Computed values

Calculations on intermetallic Ir₂SnPb₇ (space group Cm, #8) with GGA-PBEsol yield a formation energy of 0.01 eV per atom.
With LAK, we obtain for S4 Se2 Sn3 (space group R3, #146) (remark: doubtful: it includes the strain energy of another functional's geometry) a formation energy of -0.44 eV per atom.
With HSE06, we obtain for a 2D form of Mo1 Se2 Te2 V1 (space group Pm, #6) (1 layer thick) (remark: doubtful: it includes the strain energy of another functional's geometry) a formation energy of -0.54 eV per atom.
With LDA, we obtain for As1 Nb2 P1 (space group Cm, #8) (remark: doubtful: it includes the strain energy of another functional's geometry) a formation energy of -0.91 eV per atom.